Computed values

In the lab, CdSe (P63mc) shows a bulk modulus of 53 GPa. We ran GGA-PBE on wurtzite CdSe in P6<sub>3</sub>mc, #186 and found that its bulk modulus is 45 GPa.